SevenNet-0 (machine-learned potential) run on Bi3V3N8 (No. 6), +1.2% uniaxial deformation along [100] (remark: doubtful: it relaxed to a cell whose proportions differ from the given one's by over 8%) finished: E_strain = 0.172 meV atom⁻¹, uniaxial stress (+ tensile, − compressive) = 0.254 GPa
PBEsol run on TiAlN2 (No. 123) finished: lowest zone-center optical phonon frequency (negative if imaginary) = 282.9 cm-1
SevenNet-l3i5 (machine-learned potential) run on Sn2N2S (Immm) finished: heat of formation = 0.12 eV per atom
PBE+D3(BJ) run on 3R-MoSSe (No. 160), (0001) in-plane biaxial strain of -2% finished: electron effective mass m* = 0.49 m_0